Relaxed structures from a DFT study of these cases:
- C on O's site with added H near the interface of amorphous Al2O3 on amorphous InGa3Zn2O8
- C on O's site near the interface of amorphous Al2O3 on amorphous InGa3Zn2O8

They can include metastable forms and reference structures, such as a clean host or a free molecule. Learned potentials proposed many of the starting structures, and made any amorphous part.

A periodic cell (Al52CGa30HIn10O157Zn20, charge +2, net moment 1 μB), relaxed in HSE06:
271
Lattice="11 0 0 0 11 0 0 0 25.3497" pbc="T T T"
Ga 8.341 3.883 0.182
O 7.785 9.358 0.219
O 0.244 9.891 0.256
In 2.523 3.891 0.37
Zn 7.3 0.275 0.661
Zn 3.562 0.676 0.674
O 5.583 7.167 0.694
Ga 9.528 9.115 0.88
Ga 5.517 5.234 1.013
Ga 3.428 7.318 1.017
O 3.654 5.449 1.133
O 8.88 5.464 1.116
O 5.749 3.2 1.223
In 10.913 6.187 1.184
O 1.484 7.704 1.182
O 9.02 2.834 1.548
Zn 10.966 2.892 1.603
O 0.329 0.995 1.693
O 2.947 2.309 1.682
Zn 1.427 9.681 1.842
O 3.267 10.136 1.799
O 8.918 10.527 2.137
O 6.217 0.406 2.296
O 9.811 7.806 2.269
O 0.658 4.521 2.362
Ga 6 2.17 2.684
Zn 8.219 6.456 2.678
O 3.896 7.786 2.823
O 5.91 5.543 2.88
Ga 10.232 0.422 3.051
Zn 8.725 3.729 3.167
O 7.188 7.991 3.205
Ga 2.796 2.058 3.466
Ga 5.553 7.307 3.512
O 0.337 9.876 3.531
Ga 3.841 9.901 3.504
In 7.249 10.009 3.485
O 4.601 2.636 3.943
O 7.276 2.607 3.93
Ga 10.635 8.134 3.884
O 0.861 6.768 3.973
Zn 4.714 4.667 4.059
Ga 1.157 4.854 4.092
O 2.934 0.425 4.22
O 8.701 5.288 4.21
O 9.974 1.831 4.257
Zn 2.715 7.164 4.37
O 5.391 9.67 4.463
O 1.689 2.976 4.581
O 3.002 5.233 4.791
O 2.924 8.947 5.044
Zn 1.529 10.352 4.995
O 8.539 10.741 4.958
Ga 8.235 1.579 5.141
O 5.059 7.146 5.355
O 9.983 8.198 5.566
Ga 5.335 2.494 5.673
Zn 10.834 2.791 5.782
O 5.81 4.288 5.828
O 0.421 4.721 5.84
O 6.524 1.169 6.033
In 7.843 4.943 6.048
Ga 4.533 8.849 6.046
O 8.724 2.897 6.446
Zn 10.737 6.508 6.435
In 2.35 4.038 6.559
In 9.021 9.64 6.689
Zn 4.797 5.869 6.807
O 0.993 10.647 6.76
O 3.913 2.417 6.911
O 4.363 10.472 7.096
O 1.3 7.382 7.222
O 7.011 9.282 7.17
Zn 2.433 0.851 7.259
O 9.134 5.879 7.296
O 1.155 2.468 7.412
Ga 6.16 10.905 7.363
Ga 0.92 9.081 7.701
O 6.426 5.941 7.875
O 4.323 8.057 7.919
O 3.289 5.255 8.005
O 9.081 0.316 8.054
In 8.26 2.221 8.395
O 10.183 8.958 8.376
O 6.235 1.328 8.631
Zn 2.619 7.087 8.591
Ga 4.529 2.064 8.687
In 6.344 7.928 8.738
Ga 3.942 9.786 8.932
Zn 9.233 5.151 9.013
O 3.304 0.784 9.128
O 2.11 9.384 9.075
Ga 0.648 2.635 9.181
O 9.957 3.284 9.316
Ga 6.101 4.888 9.352
O 5.705 9.827 9.55
O 4.776 3.579 9.609
O 7.621 3.948 9.562
Ga 9.777 0.029 9.785
O 7.932 7.5 9.949
Ga 9.679 8.025 9.877
O 0.386 0.98 10.032
O 1.744 3.911 9.999
Ga 3.412 4.796 10.041
O 4.973 6.147 10.16
O 10.25 6.312 10.241
O 8.363 1.136 10.445
Zn 6.509 0.365 10.49
Zn 2.022 10.902 10.466
O 2.183 6.75 10.576
O 9.99 9.555 10.936
In 0.706 5.266 11.231
O 3.401 9.549 11.226
In 8.829 3.001 11.346
Zn 8.066 6.627 11.741
Ga 2.343 8.166 11.847
O 5.449 0.953 11.975
O 3.611 4.854 11.975
Ga 4.685 6.395 12.011
H 3.186 1.358 12.072
O 10.79 3.328 12.069
O 8.337 4.815 12.213
C 2.315 0.78 12.404
O 6.28 7.073 12.437
Ga 0.57 1.642 12.5
Zn 4.562 10.281 12.671
O 0.763 8.365 12.949
Ga 10.01 9.459 12.892
O 10.216 0.492 13.017
O 3.637 7.542 13.041
O 8.622 8.158 12.955
Ga 6.194 1.97 13.28
O 8.008 2.324 13.264
O 0.548 5.571 13.252
O 2.622 10.943 13.415
O 5.964 3.777 13.569
Zn 4.061 4.113 13.656
Ga 6.906 8.255 13.698
Al 7.829 4.159 13.779
O 6.258 9.997 13.763
O 1.086 2.566 14.017
Al 0.081 4.022 13.983
Al 0.715 7.047 14.205
O 9.464 3.979 14.696
O 9.702 9.864 14.726
Ga 9.581 0.721 14.818
O 7.517 5.619 14.811
Al 3.794 7.483 14.911
O 5.503 1.415 14.994
O 4.246 5.686 14.999
O 3.549 9.285 15.136
Al 2.192 10.412 15.135
O 2.122 6.771 15.171
O 5.856 7.591 15.154
Al 6.375 10.886 15.301
O 3.286 3.394 15.373
O 10.404 7.15 15.35
Al 5.904 5.763 15.647
O 0.886 4.277 15.723
O 7.968 0.466 15.829
Al 1.493 2.479 15.758
Al 2.557 5.108 15.79
Al 8.84 6.382 15.76
O 2.316 0.931 15.967
O 10.525 1.847 16.02
O 0.859 9.54 15.98
Al 4.791 2.695 16.098
Al 10.081 8.814 16.09
O 8.352 8.075 16.16
Al 9.71 3.471 16.458
O 5.841 4.091 16.45
O 5.848 9.765 16.534
Al 6.701 8.16 16.792
Al 4.195 9.31 16.834
O 8.996 5.118 17.001
O 4.062 7.585 16.981
O 8.078 2.833 17.069
O 6.688 6.307 17.245
Al 7.3 4.403 17.433
Al 7.973 1.152 17.501
O 2.622 5.25 17.542
O 4.398 1.915 17.594
O 2.988 10.21 17.591
O 1.637 2.555 17.694
Al 1.28 9.591 17.729
Al 2.771 1.024 17.868
O 10.291 9.066 18.027
Al 2.915 6.902 18.129
O 10.419 3.443 18.185
O 1.493 7.931 18.24
Al 1.273 4.295 18.338
O 6.584 0.542 18.361
O 9.445 0.753 18.398
Al 0.008 1.754 18.441
O 0.99 0.178 18.514
O 6.937 8.482 18.519
O 0.21 5.7 18.569
Al 9.549 5.037 18.957
Al 7.332 6.78 18.994
Al 10.852 7.395 18.963
O 7.569 4.766 19.144
O 9.088 6.84 19.096
Al 5.213 1.508 19.178
Al 9.561 10.218 19.292
O 4.723 9.321 19.537
Al 6.444 9.956 19.517
O 3.471 0.93 19.617
O 3.543 6.731 19.743
O 1.973 4.213 20.046
O 6.028 2.86 20.127
O 0.567 1.869 20.169
O 6.032 6.415 20.152
O 8.094 10.147 20.211
Al 1.079 0.131 20.426
O 5.736 0.41 20.63
Al 6.201 4.657 20.554
Al 4.944 7.814 20.567
O 2.195 9.733 20.572
Al 3.871 10.469 20.64
O 9.866 4.673 20.675
O 0.276 7.462 20.674
O 10.559 10.263 20.71
Al 3.023 5.456 20.823
Al 1.377 2.989 21.207
O 4.44 4.55 21.396
O 6.331 8.743 21.357
Al 6.636 1.761 21.474
Al 0.134 5.789 21.542
Al 1.807 8.135 21.514
O 3.675 8.178 21.848
O 1.891 6.23 21.919
Al 7.718 9.609 21.86
O 8.31 2.322 21.951
O 7.248 4.835 22.048
Al 8.925 4.166 22.118
O 1.06 0.401 22.23
O 2.747 2.404 22.223
O 0.518 3.964 22.365
Al 10.708 10.161 22.546
O 3.972 10.91 22.473
Al 4.195 3.32 22.641
O 9.177 9.042 22.688
O 7.183 0.103 22.831
O 5.675 2.378 22.845
O 9.875 6 22.778
Al 2.532 0.786 23.015
O 0.9 8.821 23.018
Al 6.625 5.736 23.446
O 5.077 6.405 23.391
Al 8.521 1.381 23.465
Al 9.314 7.454 23.514
Al 4.247 7.897 23.466
Al 5.442 10.812 23.49
O 10.015 0.47 23.844
O 9.315 3.708 23.906
Al 0.078 3.955 24.03
O 7.635 7.104 23.988
O 5.46 9.124 24.052
O 4.086 3.427 24.402
O 2.143 0.517 24.678
O 2.949 8.022 24.652
Al 5.748 2.591 24.773
O 6.656 4.562 24.833
Al 1.109 8.384 24.765
O 5.214 0.81 24.948
O 7.553 1.919 24.865
O 0.589 2.585 25.025
O 0.938 5.133 25.005
O 10.312 7.708 24.962
Al 6.611 8.163 25.013
Al 0.423 0.743 25.18

A periodic cell (Al52CGa30HIn10O157Zn20, charge +1), relaxed in HSE06:
271
Lattice="11 0 0 0 11 0 0 0 25.3497" pbc="T T T"
Ga 8.37 3.922 0.203
O 7.867 9.377 0.236
O 0.269 9.91 0.29
In 2.546 3.938 0.399
Zn 7.526 0.317 0.693
Zn 3.567 0.713 0.678
O 5.672 7.216 0.775
Ga 9.583 9.091 0.933
Ga 5.563 5.252 0.953
Ga 3.407 7.361 1
O 3.708 5.503 1.111
O 8.939 5.477 1.141
O 5.801 3.194 1.212
In 10.956 6.203 1.177
O 1.496 7.73 1.165
O 9.038 2.832 1.541
Zn 10.989 2.897 1.633
O 0.371 1.003 1.737
O 2.975 2.35 1.681
O 3.27 10.169 1.772
Zn 1.438 9.706 1.908
O 6.316 0.384 2.207
O 9.006 10.538 2.163
O 0.752 4.535 2.312
O 9.901 7.799 2.334
Ga 6.064 2.122 2.645
O 3.93 7.866 2.745
O 6.04 5.521 2.786
Zn 8.32 6.425 2.755
Ga 10.326 0.386 3.128
Zn 8.761 3.623 3.219
Ga 5.628 7.318 3.221
O 7.286 8.012 3.153
Ga 2.846 2.062 3.464
Ga 3.843 9.931 3.481
In 7.322 10.029 3.474
O 0.405 9.869 3.652
O 7.336 2.466 3.942
O 4.68 2.569 3.902
O 1.063 6.836 3.921
Zn 4.851 4.618 3.96
Ga 1.306 4.936 4.012
Ga 10.754 8.105 3.961
O 2.863 0.413 4.162
O 8.866 5.205 4.246
O 10.009 1.838 4.266
Zn 2.93 7.188 4.421
O 5.448 9.846 4.377
O 1.736 3 4.552
O 3.133 5.207 4.638
O 8.627 10.694 4.999
O 5.099 7.244 5.068
O 3.023 9.008 5.069
Ga 8.318 1.536 5.244
Zn 1.649 10.405 5.227
Ga 5.465 2.478 5.633
O 5.995 4.262 5.644
O 9.996 7.978 5.626
Zn 10.891 2.912 5.654
O 0.566 4.801 5.745
Ga 4.749 8.945 5.936
In 8.028 4.862 6.079
O 6.679 1.248 6.217
In 2.522 4.005 6.435
O 8.813 2.876 6.523
Zn 5.243 5.972 6.466
Zn 10.838 6.419 6.552
In 9.065 9.527 6.709
O 3.987 2.487 6.752
O 0.611 10.401 6.813
O 4.602 10.54 7.021
O 7.022 9.191 7.136
O 7.015 6.274 7.305
O 1.401 7.168 7.405
O 0.868 2.795 7.459
Ga 6.397 10.89 7.508
O 3.847 5.198 7.624
O 4.386 8.055 7.667
O 9.747 5.25 7.794
Ga 0.888 8.848 7.831
Zn 1.058 0.934 7.996
O 8.571 0.187 8.154
Ga 4.234 1.814 8.439
O 10.098 8.715 8.426
In 7.949 2.291 8.526
Ga 10.898 3.982 8.617
Zn 2.937 6.854 8.613
Ga 3.891 9.817 8.606
In 6.214 7.891 8.717
O 5.989 1.277 8.771
O 2.944 0.639 8.904
O 6.824 4.059 8.902
Zn 8.13 5.529 8.877
Ga 5.094 4.684 9.005
O 2.223 9.151 9.033
O 0.183 0.344 9.643
O 9.607 3.072 9.564
O 4.098 3.242 9.621
O 1.386 4.683 9.553
O 5.516 9.752 9.591
O 4.855 6.326 9.819
O 7.796 7.218 9.854
Ga 9.42 10.977 9.861
Ga 9.488 7.978 9.979
Zn 1.821 10.687 10.33
H 0.696 2.165 10.478
Zn 6.179 0.354 10.599
O 8.104 1.093 10.614
Ga 2.664 3.599 10.692
O 10.009 6.531 10.873
O 2.388 7.039 10.872
O 9.531 9.506 11.062
In 0.779 5.722 11.291
C 1.162 2.571 11.371
O 3.078 9.879 11.464
Ga 4.263 6.492 11.649
In 9.202 2.619 11.674
Zn 7.929 6.319 11.808
O 0.207 3.568 11.93
O 3.476 4.761 11.95
O 5.202 1.072 12.104
Ga 2.25 8.422 12.137
O 8.257 4.436 12.158
O 5.995 6.927 12.248
O 10.209 1.098 12.893
Ga 1.083 1.297 12.854
Ga 9.747 9.071 12.894
Zn 4.106 10.647 12.936
O 8.328 7.897 13.042
O 0.576 8.314 13.04
O 3.578 7.599 13.133
Ga 6.11 1.947 13.394
O 0.654 5.615 13.366
Ga 6.528 8.2 13.481
O 7.95 2.127 13.632
O 2.072 10.944 13.563
O 5.959 3.747 13.659
Zn 4.09 4.226 13.678
O 6.073 9.999 13.742
Al 7.833 4.064 13.832
Al 0.22 4.024 13.956
O 1.283 2.637 14.075
Al 0.684 7.049 14.343
O 9.667 10.017 14.469
Ga 9.374 0.963 14.605
O 9.55 3.952 14.573
O 7.508 5.586 14.787
O 4.191 5.699 15.045
Al 3.754 7.508 14.956
O 5.429 1.38 15.091
O 5.775 7.583 15.117
O 3.422 9.334 15.181
Al 2.034 10.459 15.237
O 2.084 6.816 15.321
Al 6.338 10.847 15.296
O 10.298 7.272 15.353
O 3.28 3.433 15.469
Al 5.883 5.752 15.613
Al 1.489 2.498 15.84
O 0.845 4.288 15.802
Al 8.731 6.498 15.774
O 7.951 0.368 15.853
O 10.502 1.874 15.947
Al 2.546 5.118 15.858
Al 9.952 8.989 15.968
O 2.309 0.956 16.09
O 8.28 8.228 16.137
O 0.682 9.637 16.062
Al 4.759 2.71 16.166
Al 9.787 3.524 16.392
O 5.828 4.112 16.484
O 5.752 9.784 16.546
Al 6.619 8.205 16.759
O 9.013 5.152 16.925
Al 4.098 9.354 16.852
O 8.106 2.846 16.962
O 4.058 7.625 17.016
O 6.74 6.357 17.165
Al 7.343 4.401 17.376
Al 7.982 1.174 17.454
O 2.615 5.276 17.605
O 4.358 1.953 17.671
O 2.899 10.199 17.678
O 1.597 2.586 17.769
Al 1.158 9.615 17.805
Al 2.731 1.036 17.94
O 10.253 9.117 18.125
O 10.374 3.475 18.192
Al 2.887 6.944 18.152
O 1.449 7.947 18.247
O 6.576 0.594 18.341
O 9.405 0.805 18.446
Al 1.259 4.327 18.383
Al 10.964 1.804 18.51
O 6.884 8.508 18.492
O 0.942 0.225 18.581
O 0.192 5.723 18.609
Al 7.312 6.81 18.945
Al 9.531 5.051 18.956
Al 10.809 7.429 18.971
O 7.569 4.774 19.091
O 9.059 6.853 19.066
Al 5.197 1.548 19.216
Al 9.53 10.266 19.343
Al 6.434 10.037 19.428
O 4.748 9.357 19.598
O 3.449 0.944 19.679
O 3.528 6.782 19.765
O 6.024 2.898 20.145
O 1.974 4.242 20.081
O 6.022 6.427 20.102
O 0.54 1.918 20.227
O 8.041 10.104 20.217
Al 1.055 0.172 20.472
Al 6.205 4.688 20.543
O 5.76 0.447 20.628
Al 4.962 7.835 20.598
O 2.16 9.751 20.594
O 9.846 4.707 20.682
O 0.241 7.501 20.687
Al 3.844 10.47 20.675
Al 3.017 5.498 20.839
O 10.51 10.349 20.771
Al 1.386 3.023 21.245
O 4.441 4.605 21.415
Al 6.641 1.794 21.488
Al 0.113 5.825 21.541
Al 1.788 8.158 21.532
O 6.312 8.648 21.515
O 1.869 6.266 21.923
O 3.666 8.2 21.867
Al 7.684 9.591 21.878
O 8.317 2.351 21.963
O 7.25 4.881 22.04
Al 8.93 4.207 22.139
O 1.075 0.431 22.265
O 2.76 2.447 22.261
O 0.5 3.995 22.379
O 3.981 10.925 22.486
Al 10.696 10.197 22.584
Al 4.21 3.375 22.666
O 9.168 9.071 22.705
O 7.179 0.12 22.831
O 9.858 6.037 22.779
O 5.691 2.431 22.85
Al 2.551 0.82 23.04
O 0.889 8.852 23.035
Al 6.644 5.784 23.446
Al 8.522 1.383 23.458
O 5.083 6.431 23.467
Al 9.323 7.49 23.533
Al 4.284 7.945 23.473
Al 5.449 10.831 23.518
O 10.016 0.485 23.871
O 9.323 3.752 23.922
Al 0.09 3.963 24.049
O 7.652 7.135 24.016
O 5.478 9.16 24.117
O 4.114 3.489 24.423
O 2.967 8.068 24.643
O 2.144 0.542 24.692
Al 5.76 2.592 24.779
O 6.698 4.599 24.829
Al 1.127 8.428 24.778
O 5.165 0.865 24.916
O 7.571 1.919 24.859
O 0.972 5.153 24.986
O 10.332 7.726 24.979
O 0.576 2.596 25.05
Al 6.657 8.208 25.055
Al 0.438 0.758 25.218

A periodic cell (Al52CGa30HIn10O157Zn20, net moment 1 μB), relaxed in HSE06:
271
Lattice="11 0 0 0 11 0 0 0 25.3497" pbc="T T T"
Ga 8.365 3.979 0.205
O 7.856 9.381 0.227
O 0.273 9.923 0.276
In 2.521 3.927 0.384
Zn 7.527 0.321 0.696
Zn 3.563 0.735 0.678
O 5.602 7.218 0.698
Ga 5.536 5.264 0.929
Ga 9.577 9.114 0.93
Ga 3.44 7.361 0.969
O 3.679 5.492 1.109
O 8.935 5.535 1.138
O 5.767 3.215 1.18
In 10.972 6.22 1.244
O 1.512 7.742 1.176
O 8.986 2.908 1.575
O 0.336 1.022 1.723
O 2.947 2.356 1.683
Zn 10.938 2.911 1.66
O 3.276 10.181 1.76
Zn 1.44 9.724 1.887
O 8.986 10.573 2.139
O 6.287 0.395 2.2
O 9.889 7.843 2.347
O 0.709 4.526 2.372
Ga 6.068 2.145 2.601
O 3.939 7.868 2.727
O 6.004 5.557 2.758
Zn 8.311 6.491 2.755
Ga 10.301 0.413 3.134
O 7.242 8.067 3.078
Zn 8.688 3.784 3.226
Ga 5.617 7.334 3.28
Ga 2.837 2.081 3.471
Ga 3.86 9.954 3.463
In 7.299 10.064 3.485
O 0.401 9.892 3.612
O 4.675 2.599 3.847
O 7.326 2.522 3.889
Zn 4.79 4.628 3.881
O 0.972 6.79 3.909
Ga 10.736 8.136 3.978
Ga 1.276 4.884 4.09
O 2.882 0.424 4.16
O 10.066 1.876 4.275
O 8.722 5.326 4.286
Zn 2.834 7.189 4.268
O 5.428 9.829 4.404
O 1.777 3.018 4.6
O 3.127 5.264 4.634
O 8.664 10.733 4.935
O 2.97 8.97 5.002
O 5.147 7.281 5.115
Ga 8.36 1.598 5.156
Zn 1.623 10.395 5.153
Ga 5.51 2.533 5.546
O 5.96 4.326 5.594
O 10.111 8.114 5.677
O 0.574 4.782 5.85
Zn 10.768 2.964 5.868
O 6.683 1.22 6.028
Ga 4.608 8.9 5.953
In 7.873 5.058 6.199
O 8.8 2.943 6.442
Zn 4.867 5.906 6.372
In 2.478 3.918 6.531
Zn 10.849 6.436 6.642
O 4.098 2.497 6.741
In 9.219 9.678 6.716
O 0.742 10.352 6.813
O 4.574 10.502 6.989
O 7.195 9.283 7.27
Ga 6.349 10.895 7.271
O 1.02 2.556 7.481
O 9.248 5.831 7.453
O 6.373 6.101 7.608
O 1.365 7.168 7.648
O 3.679 5.16 7.685
O 4.278 8.135 7.761
Zn 1.561 0.706 7.9
O 9.052 0.386 8.011
Ga 0.966 8.873 7.967
Ga 4.534 2.004 8.45
In 8.154 2.289 8.423
O 6.222 1.227 8.616
O 10.186 9.036 8.588
Zn 3.009 6.756 8.702
Ga 3.951 9.851 8.686
In 6.253 7.894 8.757
Ga 5.55 4.914 8.914
O 3.27 0.803 8.954
O 7.22 4.068 9.003
O 2.16 9.583 9.143
Zn 8.911 5.207 9.223
Ga 0.45 2.839 9.274
O 9.715 3.301 9.482
O 4.59 3.407 9.616
O 0.414 0.944 9.731
O 5.542 9.732 9.687
Ga 9.764 10.972 9.725
O 1.698 4.074 9.829
O 4.896 6.381 9.889
O 7.862 7.319 9.947
Ga 9.565 7.98 9.979
O 10.237 6.334 10.329
Zn 6.486 0.324 10.429
O 8.35 1.061 10.457
Zn 2.213 0.184 10.569
Ga 3.177 3.43 10.813
O 2.358 7.02 10.817
O 9.812 9.541 11.043
In 0.874 5.501 11.222
In 9.135 2.66 11.621
O 3.204 9.852 11.581
Zn 7.725 6.333 11.691
Ga 4.262 6.516 11.671
C 2.627 1.848 11.794
O 10.932 3.653 11.912
O 5.555 0.973 11.992
O 3.558 4.796 12.014
O 8.156 4.502 12.124
Ga 2.21 8.434 12.12
O 5.971 6.984 12.319
H 3.382 1.599 12.543
Zn 4.691 10.314 12.602
O 10.18 1.169 12.822
Ga 1.024 1.293 12.877
Ga 9.848 9.102 12.863
O 8.427 7.881 12.952
O 0.544 8.175 12.971
O 3.506 7.553 13.131
Ga 6.165 1.953 13.372
O 0.78 5.542 13.351
O 1.467 10.681 13.549
O 7.99 2.185 13.631
Ga 6.69 8.124 13.575
O 5.952 3.736 13.667
Al 0.064 3.98 13.65
Zn 4.085 4.239 13.741
Al 7.819 4.115 13.819
O 6.222 9.939 13.766
O 1.2 2.708 14.056
Al 0.682 6.971 14.307
O 9.626 10.025 14.431
Ga 9.388 0.977 14.564
O 9.548 4.058 14.573
O 7.471 5.616 14.79
Al 3.7 7.496 14.95
O 5.442 1.372 15.044
O 4.176 5.706 15.09
O 5.773 7.585 15.136
O 3.342 9.319 15.148
Al 1.906 10.409 15.17
O 10.279 7.249 15.294
Al 6.359 10.857 15.309
O 2.045 6.785 15.352
O 3.258 3.422 15.458
Al 5.859 5.76 15.659
O 7.966 0.374 15.844
Al 1.413 2.468 15.828
Al 8.737 6.473 15.761
O 10.484 1.884 15.898
Al 2.513 5.094 15.894
Al 9.926 8.97 15.887
O 2.26 0.919 16.007
Al 4.751 2.696 16.139
O 0.831 4.238 16.097
O 8.261 8.213 16.108
O 0.61 9.601 16.113
Al 9.856 3.571 16.38
O 5.826 4.096 16.488
O 5.718 9.795 16.526
Al 6.588 8.207 16.76
Al 4.047 9.377 16.786
O 8.132 2.848 16.941
O 9.004 5.158 16.934
O 4.052 7.651 17.005
O 6.718 6.357 17.189
Al 8.008 1.183 17.444
Al 7.351 4.375 17.377
O 4.348 1.911 17.629
O 2.663 5.279 17.632
O 2.871 10.191 17.677
O 1.582 2.504 17.791
Al 1.121 9.592 17.837
Al 2.711 1.009 17.916
O 10.355 3.452 18.222
Al 2.901 6.954 18.154
O 10.251 9.085 18.22
O 6.586 0.6 18.319
Al 1.215 4.322 18.252
O 1.452 7.93 18.269
O 9.402 0.793 18.463
O 6.889 8.523 18.479
O 0.915 0.196 18.621
Al 10.963 1.792 18.558
O 0.165 5.722 18.588
Al 7.306 6.818 18.942
Al 9.523 5.04 18.974
Al 10.796 7.421 18.988
O 7.563 4.752 19.092
O 9.042 6.836 19.1
Al 5.186 1.539 19.194
Al 6.433 10.056 19.404
Al 9.521 10.254 19.375
O 4.767 9.354 19.627
O 3.459 0.928 19.659
O 3.538 6.796 19.77
O 1.933 4.247 20.034
O 6.01 2.897 20.123
O 6.022 6.429 20.097
O 8.019 10.083 20.231
O 0.518 1.9 20.272
Al 1.03 0.157 20.501
Al 6.196 4.687 20.522
O 5.774 0.454 20.613
Al 4.963 7.829 20.619
O 2.142 9.744 20.598
O 9.841 4.698 20.702
O 0.233 7.485 20.704
Al 3.824 10.459 20.671
Al 2.995 5.482 20.79
O 10.478 10.357 20.816
Al 1.375 3.05 21.223
O 4.425 4.595 21.375
Al 6.629 1.804 21.469
Al 1.782 8.147 21.536
Al 0.117 5.816 21.553
O 6.307 8.602 21.577
O 1.881 6.255 21.912
O 3.653 8.225 21.868
Al 7.669 9.574 21.893
O 8.303 2.35 21.967
O 7.237 4.88 22.029
Al 8.909 4.198 22.141
O 2.748 2.45 22.236
O 1.072 0.401 22.295
O 0.517 4.01 22.393
O 3.976 10.94 22.476
Al 4.194 3.384 22.642
Al 10.684 10.188 22.613
O 9.154 9.068 22.732
O 7.167 0.113 22.836
O 5.681 2.445 22.833
O 9.871 6.038 22.802
Al 2.547 0.835 23.038
O 0.872 8.829 23.042
Al 6.632 5.797 23.425
O 5.064 6.424 23.415
Al 8.499 1.372 23.459
Al 4.28 7.946 23.463
Al 5.437 10.837 23.512
Al 9.322 7.487 23.555
O 10 0.494 23.883
O 9.306 3.769 23.925
O 7.641 7.135 24.02
Al 0.071 4.002 24.056
O 5.457 9.172 24.122
O 4.095 3.499 24.4
O 2.956 8.061 24.628
O 2.139 0.588 24.696
Al 5.749 2.602 24.757
O 6.691 4.619 24.816
Al 1.119 8.417 24.783
O 5.147 0.88 24.901
O 7.556 1.918 24.859
O 0.951 5.177 25.018
O 10.327 7.733 25.003
Al 6.644 8.22 25.044
O 0.553 2.629 25.059
Al 0.427 0.785 25.216
